First-principles data

Crystal	Space group	System	Method	Calculated band gap [eV]
CaInAs(100) surface	P4/nmm, No. 129	12.5 Å thin film	HSE06	0.00
AgSn	I4/m, No. 87	-	HSE06	0.00